Calculated properties

the (110) surface of polar orthorhombic (Pmn21) HfO2, bare, lowest termination found | r²SCAN+rVV10 (remark: not checked against measurements) | surface energy 1.66 J/m²
(010) surface of non-polar orthorhombic (Pbcn) Hf0.5Zr0.5O2, with water at a chemical potential of -1.5 eV from a free molecule's energy at 0 K, lowest termination found | r²SCAN+rVV10 (remark: not checked against measurements) | surface energy 1.63 J/m² | water coverage 0 H2O per nm²